Calculated properties

Compound & Space group & Case & Method & Formation energy [eV atom⁻¹] \\
\hline
RbNa2P & Pmmn, #59 & - & r2SCAN+rVV10 & -0.41 \\
α-KGdW2O8 & - & - & r2SCAN+U & -2.70 \\
Sc6GeS3 & C2/m, #12 & - & DFT (r2SCAN) & -1.42 \\
Hf2Ta2VAlC4 & P63/mmc, #194 & - & DFT (r2SCAN) & -0.68 \\
NaTaSb2 & R-3m, #166 & - & r2SCAN+rVV10 & -0.17 \\
ZrNb3In2C2 & P3m1, #156 & - & DFT (r2SCAN) & -0.60 \\
MgTaIr2 & Fm-3m, #225 & - & DFT (r2SCAN) & -0.62 \\
Ca2Pd2Pb & Immm & no spin & DFT (r2SCAN) & -0.71 \\
YAgCd2 & Cmcm, #63 & - & r2SCAN+rVV10 & -0.30 \\
NbTeSe & P21/m, #11 & - & r2SCAN+rVV10 & -0.73 \\
Pd3AuGa4 & R3, #146 & - & DFT (r2SCAN) & -0.53 \\
Ca2SeCl2 & P-3m1, #164 & - & r2SCAN+rVV10 & -2.60 \\
Zr2V3Si4 & Pnma & no spin & DFT (r2SCAN) & -0.82 \\
Y6Bi17MoO36 & P1 & - & DFT (r2SCAN) & -1.88 \\
MgSc2O4 & Fd-3m & - & DFT (r2SCAN) & -3.56 \\
In3AlO6 & R-3, #148 & - & r2SCAN+rVV10 & -2.25 \\